{"formula": "amorphous Si3N4 with 4.3 NH2 and 4.3 NH per nm²", "case": "reaction RuO4 → RuO4* (in which the surface's Si-N bond parts) at a full inhibitor layer of 2,2,6,6-tetramethyl-3,5-heptanedione (enol) (bound by Hthd + NH2* → C11H19O2* + NH3; 1.7 per nm²), less one molecule per cell,, 1.16 nm² cell", "xc": "HSE06-D3(BJ)//r²SCAN+rVV10", "remark": "not checked against measurements; from a constrained structure, not a true saddle; its edge-sharing tetrahedra may be unusually reactive; one patch of a glass that a learned potential made; the reference layer relaxed to a lower form; the slab has a lower form", "ΔE_TS (vs. separated reactants) [eV]": 3.21, "barrier height measured from the adsorbed state [eV]": 3.93, "ΔE_TS, inhibited minus uninhibited surface, each at its best site [eV]": 2.66}